Calculated properties

clean TiN(100), reaction [C4H9S]* + Mo(C6H6)2 → [C4H9S]Mo(C6H6)* + C6H6 at a full inhibitor layer of butanethiol (bound by BuSH → C4H9S* + ½ H2; 5.6 per nm²), less one molecule per cell,, cell footprint 1.78 nm² by r²SCAN+rVV10 (remark: not checked against measurements; a structure isn't fully relaxed; other bonds change too; the reference layer relaxed to a lower form) → overall energy change of reaction from isolated reactants to isolated products -0.23 eV
SiCl2CH3* dissociation to SiClCH3* + Cl* at the (110) surface of molybdenum by r²SCAN+rVV10//rev-vdW-DF2 (remark: not checked against measurements) → surface reaction energy ΔE, each adsorbate in its own cell -0.59 eV
reaction Rh(EtCp)(CO)2* → Rh(CO)2* + (EtCp)* on Rh(111) by rev-vdW-DF2 (remark: this method puts whole depositions too far uphill) → surface reaction energy ΔE, each adsorbate in its own cell -0.74 eV
the reaction Mo(NH3)F6* → Mo(NH2)(HF)F5* on Mo/N-terminated β-Mo2N(001) by rev-vdW-DF2 (remark: this method puts whole depositions too far uphill) → surface reaction energy ΔE, each adsorbate in its own cell 0.83 eV
decomposition of adsorbed CH2C(O)O to adsorbed CH2 and adsorbed CO2 on the Co(0001) surface by RPBE//rev-vdW-DF2 (remark: not checked against measurements) → surface reaction energy ΔE, each adsorbate in its own cell -0.37 eV
reaction Al(acac)(CH3)* → Al(CH3)* + acac* on Ni(111), acac: acetylacetonate by RPBE//rev-vdW-DF2 (remark: this method puts whole depositions too far uphill) → surface reaction energy ΔE, each adsorbate in its own cell 0.83 eV
amorphous Si3N4 with 4.3 NH2 and 4.3 NH per nm², reaction [CH3O3S]* + Hf(NMe2)4 → NMe2* + [CH3O3S]Hf(NMe2)3 (Hf(NMe2)4 = tetrakis(dimethylamido)hafnium) at a full inhibitor layer of methanesulfonic acid (bound by MeSO3H + NH2* → CH3SO3* + NH3; 3.4 per nm²), less one molecule per cell,, 1.16 nm² cell by rev-vdW-DF2//r²SCAN+rVV10 (remark: not checked against measurements; its edge-sharing tetrahedra may be unusually reactive; one patch of a glass that a learned potential made; the separated products may be too high; the slab has a lower form) → overall energy change of reaction from isolated reactants to isolated products -0.57 eV
hydroxylated m-ZrO2(-111) with 4.5 × 10¹⁴ bridging OH/cm², reaction O-H* + RuCp2 → O-Ru(C5H5)* + CpH (RuCp2 = bis(cyclopentadienyl)ruthenium), cell footprint 1.33 nm² by HSE06-D3(BJ)//r²SCAN+rVV10 (remark: not checked against measurements) → reaction energy from the separated reactants to the adsorbed products 0.50 eV, overall energy change of reaction from isolated reactants to isolated products 2.08 eV, annealed-surface reaction energy, separated reactants to separated products 0.77 eV, energy required to desorb the gaseous product 1.58 eV